Calculated properties

formula & symmetry & case & theory & energy relative to the R3c order [meV/atom] \\
\hline
AlScO$_3$ & R32 & R3 chemical order, 43% hetero-pairs & SevenNet-0 (machine-learned potential) & 37.52 \\